{"formula": "(0001) beta-molybdenum disilicide surface", "sg": "P6222", "case": "4.4 Å thick layer", "xc": "PBE", "remark": "doubtful: it includes the strain energy of another functional's geometry", "E_surf [J/m^2]": 2.02}
{"formula": "(100) D023 zirconium trialuminide surface", "sg": "I4/mmm", "case": "8.0 Å thick layer", "xc": "PBEsol", "E_surf [J/m^2]": 1.87}
{"formula": "(010) ordered Sn0.5Ge0.5O2 surface", "sg": "P21/c", "case": "7.5 Å thick layer", "xc": "PBE", "calculated band gap [eV]": 1.06}
{"formula": "(100) orthorhombic platinum silicide surface", "sg": "Pnma", "case": "14.0 Å thick layer", "xc": "PBEsol", "remark": "doubtful: the k-mesh, or the interpolation on it, may be too coarse", "density of states within about 0.2 eV of the Fermi energy [states/eV per atom]": 0.298}
{"formula": "CoCu5S8", "sg": "R-3m", "xc": "PBEsol", "formation energy [eV atom⁻¹]": -0.19}
{"formula": "(001) CoFe2O3 surface", "sg": "I4/mmm", "case": "6.3 Å thick layer", "xc": "PBEsol", "max. atomic spin moment m_s [μB]": 3.631}
{"formula": "(11-20) ordered Zn0.5Hg0.5Te surface", "sg": "R3m", "case": "6.8 Å thick layer", "xc": "PET-OMAD-S+D3(BJ) (machine-learned potential)", "E_surf [J/m^2]": 0.46}
{"formula": "TiNiSi2", "case": "(100) film, about 8 Å thick (on the ordered crystal's own axes), with Hf for the outermost Ti", "xc": "PBE", "density of states within about 0.2 eV of the Fermi energy [states/eV per atom]": 0.398}
{"formula": "(11-20) CuAgCo surface", "sg": "P3m1", "case": "4.0 Å thick layer", "xc": "r2SCAN", "remark": "not the ground state", "density of states within about 0.2 eV of the Fermi energy [states/eV per atom]": 0.451, "spin polarization near the Fermi level [%]": -44.63, "max. atomic spin moment m_s [μB]": 2.083}
{"formula": "RuO2 (ruthenium oxide)", "sg": "P42/mnm", "case": "neutral O vacancy, 24-atom simulation cell, Ru-rich chemical potentials", "xc": "PET-OMat-S (machine-learned potential)", "E_f [eV]": 2.01}
{"formula": "(0001) AgLi2P surface", "sg": "P63/mmc", "case": "15.3 Å thick layer", "xc": "PW91", "E_surf [J/m^2]": 0.44}
{"formula": "(001) TiGe2O6 surface", "sg": "C2", "case": "5.9 Å thick layer", "xc": "PBEsol", "electron affinity χ [eV]": 5.03}
{"formula": "YTaSe2S4", "sg": "Pm", "xc": "SevenNet-0 (machine-learned potential)", "remark": "doubtful: it includes the strain energy of another functional's geometry", "enthalpy of mixing ΔH_mix from the Pm end members YTaS6 and YTaSe6 [meV per atom]": 9.101}
{"formula": "SnPbI4", "sg": "R-3m", "case": "Sb replacing Sn, 1 of 4 replaced", "xc": "PBE+D3(BJ)", "remark": "doubtful: the moment doesn't fit the electron count, so bands are partly filled on this k-mesh", "net magnetic moment of the simulation cell (spin only) [μB]": 0.559, "max. atomic spin moment m_s [μB]": 0.138}
{"formula": "tetragonal hafnium dioxide", "case": "Sn replacing Hf, biaxial ε_∥ = +0.75% on (001), doping level 1/8", "xc": "PBE", "calculated largest energy gap near the Fermi level [eV]": 3.837, "calculated E_gap (HOMO-LUMO) [eV]": 3.837, "observed": "undoped HfO2 (phase not stated): band gap 5.6 eV"}
{"formula": "TiSi (titanium monosilicide)", "sg": "Cmmm", "case": "(100) surface plane, 7.3 Å thick layer", "xc": "LDA", "remark": "doubtful: the k-mesh, or the interpolation on it, may be too coarse", "density of states within about 0.2 eV of the Fermi energy [states/eV per atom]": 0.750}
{"formula": "(001) RuSbS surface", "sg": "P21/c", "case": "11.5 Å thick layer", "xc": "MACE-MPA-0 (machine-learned potential)", "E_surf [J/m^2]": 0.96}
{"formula": "Bi3Cs4Cl3", "sg": "Cm", "xc": "r2SCAN", "formation energy [eV atom⁻¹]": -1.20}
{"formula": "GaSe (gallium(II) selenide)", "case": "freestanding sheet", "xc": "r2SCAN", "electron affinity χ [eV]": 3.58}
{"formula": "GaAlIn4N6", "sg": "Cm", "case": "neutral In vacancy (site 1 of 4), 36 atoms/cell", "xc": "PBE", "mean radial shift ⟨Δr⟩ of the defect's first neighbours (negative if inward) [Å]": 0.200, "largest displacement magnitude among host-lattice atoms [Å]": 0.268}
{"formula": "ordered LiBr0.5Cl0.5", "sg": "P4/mmm", "xc": "HSEsol", "remark": "doubtful: it includes the strain energy of another functional's geometry", "enthalpy of mixing ΔH_mix from the Fm-3m end members LiCl and LiBr [meV per atom]": 16.95}
{"formula": "GdN", "sg": "Fm-3m", "case": "(001) surface, 5.0 Å film", "xc": "PBE", "density of states within about 0.2 eV of the Fermi energy [states/eV per atom]": 0.019, "max. atomic spin moment m_s [μB]": 6.791}
{"formula": "(10-10) 4H-zinc(II) sulfide surface", "sg": "P63mc", "case": "13.3 Å thick layer", "xc": "PBE", "nearest-neighbor distance averaged over all atoms [Å]": 2.295, "vertical distance between the film's topmost and bottommost nuclei [Å]": 12.63, "smallest interatomic separation [Å]": 2.184}
{"formula": "TiTaCN", "sg": "R3m", "case": "(11-20) surface, 7.7 Å film", "xc": "PBE", "remark": "doubtful", "density of states within about 0.2 eV of the Fermi energy [states/eV per atom]": 0.409}
{"formula": "In3Sb", "sg": "Pmm2", "xc": "PBEsol", "density of states within about 0.4 eV of the Fermi energy [states/eV per atom]": 0.428}
{"formula": "(11-20) Sn2GeSeTe2 surface", "sg": "P3m1", "case": "8.5 Å thick layer", "xc": "PBEsol", "ionisation energy [eV]": 4.61}
{"formula": "(100) AlYLiSi2 surface", "sg": "Imm2", "case": "4.0 Å thick layer", "xc": "PBEsol", "workfunction [eV]": 3.46}
{"formula": "(11-20) AlIn2P2As surface", "sg": "P3m1", "case": "8.2 Å thick layer", "xc": "LDA", "electron affinity χ [eV]": 4.27}
{"formula": "K2TiF6 (potassium hexafluorotitanate(IV))", "sg": "P-3m1", "case": "(10-10) surface plane, 20.2 Å thick layer", "xc": "PBE", "electron affinity χ [eV]": 2.63}
{"formula": "AgP2VSe6", "sg": "C2", "case": "freestanding sheet, 1-layer slab", "xc": "rev-vdW-DF2", "remark": "doubtful: the cell's symmetry or starting geometry may have kept it from a lower structure", "density of states within about 0.2 eV of the Fermi energy [states/eV per atom]": 0.504, "spin polarization near the Fermi level [%]": 99.99}
{"formula": "(110) zinc-blende indium(III) nitride surface", "case": "14.3 Å thick layer", "xc": "PBE+D3(BJ)", "electron affinity χ [eV]": 4.85, "observed": "InN (P63mc): electron affinity 5.8 eV"}
{"formula": "HfSeTe", "sg": "P3m1", "case": "sheet, 3 layers", "xc": "MS2", "density of states within about 0.2 eV of the Fermi energy [states/eV per atom]": 0.203}